DFT results

crystal & system & functional & remark & ¹⁷O quadrupole coupling constant (C_Q) [MHz] \\
\hline
Ga$_2$O$_3$ (amorphous) & O atom (bonded to 4 Ga; 3.33 Å from the defect) at an O vacancy (charge 0; the missing O was bonded to 3 Ga; nearest metals Ga at 1.3 Å, Ga at 1.7 Å, Ga at 2.4 Å, Ga at 3.3 Å and Ga at 3.7 Å) & HSE06 on r²SCAN geometries & such values missed their lab check; a learned potential made the glass & 2.40 \\